{"formula": "BaSc2Se4O12", "sg": "#2", "xc": "r²SCAN+D3(BJ)-ATM", "theoretical largest spacing between adjacent energy levels near the Fermi level [eV]": 4.531, "theoretical energy gap between occupied and unoccupied states [eV]": 4.531}
{"formula": "Al8C3N4", "sg": "R-3m", "case": "Mn substituting for Al (next to 1 C and 3 N), 1 in 24", "xc": "r²SCAN+rVV10", "density of electronic states g(E) within roughly 0.4 eV on either side of the Fermi level [states/eV per atom]": 0.109, "spin polarization near the Fermi level [%]": 44.95, "largest local spin magnetic moment μ_spin [Bohr magnetons]": 3.457}
{"formula": "La3PdSn3Ge2", "sg": "P31m", "case": "neutral Pd-on-Ge antisite, 27-atom cell, from the pure elements", "xc": "GAM", "remark": "doubtful: it includes the strain energy of another functional's geometry", "defect formation energy [eV]": -0.10}
{"formula": "Ca2LaSbO6(001)", "sg": "#14", "case": "film 16.5 angstroms in thickness", "xc": "HISS+SOC", "remark": "doubtful: the cells may differ in a second way, such as a distortion that only some of them made, so their differences needn't come from the stated change", "theoretical Eg^dir [eV]": 5.099}